Calculated properties

AgPd2AuSb2 (No. 156); PBEsol; mean atomic volume: 18 Å³ per atom
PbCdSe2 (No. 166), under 1 GPa; r²SCAN; directional harmonic mean hole mass ⟨1/mh*⟩⁻¹: 0.472 m0
InI (No. 63), under uniaxial strain of +1.6% in the [010] direction, other dimensions fixed; rev-vdW-DF2; calculated bandgap: 1.3 eV
MnPdPtNi (No. 47), at the lattice parameters of MnCoPtNi; PBE; mean nearest-neighbor separation: 2.609 angstrom; average nearest-neighbor distance at the 12-coordinate Pd site: 2.616 angstrom